At the PBE+D3(BJ) level, In5Ga3Te2Se2S4 (#156) (remark: doubtful: the cell and its end members may not have kept one structure) shows an enthalpy of mixing ΔH_mix from the P3m1 end members In4TeSeS2 and Ga4TeSeS2 of 15.12 meV atom⁻¹.